Crystal  System  Theory  Remark  Ground-state QTAIM charge of O [e]
(101) face of alpha-cristobalite (SiO₂) bearing 4.9 OCH₃ groups per square nanometer  O atom (in HO2; bonded to O, and to C of the surface) of reacted O2 (turned into HO2 (with H from the slab, on C)), surface coverage 0.61 nm⁻²  r²SCAN on r²SCAN+rVV10 geometries  other products may be lower  -0.61